Simulation summary

beta-Si3N4 (P6_3/m, hexagonal), K incorporated on the Si sublattice (K_{Si}), defect charge -3, off-center K resembling an interstitial next to a vacancy, scattering by free carriers excluded, 1e20 defects per cm³, mean over crystal directions
functional: HSE06 (partly with r2SCAN force constants) + T-matrix and Boltzmann transport
remark: the same calculation in r2SCAN missed its lab check on dopants that give free carriers; the defect's scattering is probably a little low; this method makes the pure crystal's conductivity far too high; rough, as a distortion around the defect is nearly unstable
added thermal resistivity at 300 K: 8.2 m K/kW